DFT results

hexagonal IrB (P-6m2), chlorine on the boron site, on 1 of 18 sublattice sites / HSE06 / mean density of states in a window of roughly ±0.4 eV centred on E$_{F}$ 0.198 states/eV per atom